one W adatom on strained Cu(111) (εxx = εyy = +3%)
functional: r2SCAN+rVV10
remark: this method missed its lab check on metal adatoms
Eb of the adatom relative to the free atom (negative = bound): -3.146 eV

W adatom on W(110), 1.5% biaxial compression
functional: RPBE
remark: the same calculation in r2SCAN+rVV10 missed its lab check on metal adatoms
Eb of the adatom relative to the free atom (negative = bound): -6.420 eV

isolated Cu adatom on a pseudomorphic Ta monolayer on Mo(110)
functional: PBEsol
remark: the same calculation in r2SCAN+rVV10 missed its lab check on metal adatoms; the added element's arrangement is assumed
Eb of the adatom relative to the free atom (negative = bound): -3.968 eV

isolated Cu adatom on a pseudomorphic Mo monolayer on Ru(0001)
functional: RPBE
remark: the same calculation in r2SCAN+rVV10 missed its lab check on metal adatoms; the added element's arrangement is assumed
Eb of the adatom relative to the free atom (negative = bound): -3.074 eV